Computed values

Task: estimate the PBEsol result for SnPbSi<sub>2</sub>O<sub>8</sub> [C2/m, no. 12] (remark: doubtful).
Answer: mean electronic relative permittivity 4.920 and long-wavelength refractive index (mean over directions) 2.218

Q: What does PBEsol give for CsSrTlI<sub>6</sub> [P312, no. 149] (at the lattice parameters of CsSrInI<sub>6</sub>) (remark: doubtful)?
A: The mean electronic relative permittivity is 4.002 and the long-wavelength refractive index (mean over directions) is 2.000.